First-principles data

Formula	Space group	Theory	Result
Mg3Ir2PtIn3	P-62m	DFT (LDA)	average volume per atom 17.0 Å^3/atom
NiAu2Zn	I-4m2	WC	average DOS within approximately ±0.2 eV of the Fermi level 0.375 states/eV per atom; Fermi velocity averaged over the Fermi surface 7.128 10⁵ m/s